First-principles data

According to r2SCAN+rVV10, the etch step (*Ge)2(*GeH)Ge(OH) + H2O(g) → (*Ge)2Ge(OH)2 + *GeH2 (H2O breaking the Ge-Ge dimer bond) on Ge(100)-(2×1), with one H on each dimer atom (1.28 nm² cell) (remark: so low a frequency is only rough) has a lower limit of the transition-state imaginary vibrational frequency of 130 cm⁻¹.